First-principles data

Cs2FeCl6 (I4/mmm) was studied in r²SCAN+rVV10, where its Cl2 release energy equals 0.64 eV per molecule and its mass loss as Cl2 in the first decomposition step equals 6.6 %.